Formula, Symmetry, Theory, Remark, Formation energy [eV/atom]
KGe₂H₃O₅, P1, r²SCAN, -, -1.25
BaAs₂Te₄, R3̄m, rVV10, -, -0.39
K₂InBr₅, C2, PBEsol, -, -1.42
ordered Hg₀.₂₅Zn₀.₇₅Se, R3m, r2SCAN+rVV10, doubtful: it includes the strain energy of another functional's geometry, -0.64
ordered Ba₀.₅Ca₀.₅MgIn, P3̄m1, vdW-DF-cx, -, -0.38
PdCuAsO, P4/nmm, SCAN, doubtful: it includes the strain energy of another functional's geometry, -0.41
Cu₂HgSiSe₄, I4̄2m, r²SCAN, -, -0.35
Al2AsSb, P4/nmm, LDA, doubtful: it includes the strain energy of another functional's geometry, 0.02
ordered Al₀.₂₅In₀.₇₅P₀.₅As₀.₂₅Sb₀.₂₅, P1, HSE06, -, -0.36
TaNb3C2N2, P3m1, SevenNet-0 (machine-learned potential), -, -0.55
Ta2Ru, I4/mmm, PBEsol, -, -0.27
GaSi5, P-6m2, PBEsol, -, 0.34